Calculations on monoclinic Sc2Ti4O9 in Cc, No. 9 with HSE06 yield an ε∞ of 4.99, a refractive index of 2.23, a linear birefringence of 0.050, a reflectance R (hν < Eg) of 0.146 and an optical polarizability of 22.8 Å³ per formula unit.

Calculations on α-VO(TeO3) with r2SCAN+U and HSE06 yield an ε∞ of 4.92, an ionic dielectric constant of 8.76, a refractive index of 2.22, a linear birefringence of 0.155, a reflectance R (hν < Eg) of 0.143 and an optical polarizability of 10.4 Å³ per formula unit.